Crystal & Space group & Case & Theory & Result & expt. \\
\hline
lead titanate & I4/mcm & 16 GPa & GGA-PBE & cell parameter a 5.456 angstrom; c-axis length 7.764 angstrom; crystallographic density Dx 8.711 g cm⁻³; average nearest-neighbor distance ⟨dNN⟩ 2.074 angstrom; shortest O nearest-neighbour distance 1.936 angstrom; longest O–neighbour distance in the first coordination sphere 1.941 angstrom & PbTiO3 (P4mm) at ambient pressure: density 7.9 g/cm³ (single crystal) \\
MoMnPb₄ & P6₂22 & - & GGA-PBE & cell parameter a 5.807 angstrom; c-axis length 14.48 angstrom & - \\